First-principles data

amorphous In-Ga-Zn oxide (In:Ga:Zn = 3:1:1), Zn atom (bonded to 4 O at 1.96 to 2.00 Å), defect-free, quenched sample 8 by r²SCAN (remark: such values missed their lab check; a learned potential made the glass) => QCC C_Q for Zn-67 13.2 MHz, ηQ 0.14
wurtzite beryllia, point defect W_Be by r²SCAN => Q_Bader(W), q = -3 -0.72 e
phosphosilicate glass with one P to eight Si (modelled as Si32P4O74), reaction P-O + CH3OH → P-OCH3 + H-O of one molecule with one P-O bond, at one 1.59 Å bond picked for a low transition state, with the attacked P bonded to 4 O, and the leaving O to 1 P and 1 Si at an angle of 136° to the bond by r²SCAN+rVV10 (remark: the glass is a bond-switching model; the highest of 2 saddles; the H passes by way of another atom; a higher saddle may lie on the way) => calculated Γ-point band gap of the cell at the transition state 4.73 eV
amorphous Ga-Zn-O with Ga:Zn = 1:1, Zn atom (bonded to 4 O; 3.99 Å from the defect) at an O vacancy (charge 0; the missing O was bonded to 2 Ga and 1 Zn; nearest metals Ga at 1.6 Å, Zn at 1.7 Å, Ga at 2.8 Å, Zn at 3.0 Å and Ga at 3.2 Å) by HSE06 on r²SCAN geometries (remark: such values missed their lab check; a learned potential made the glass) => QCC C_Q for Zn-67 35.5 MHz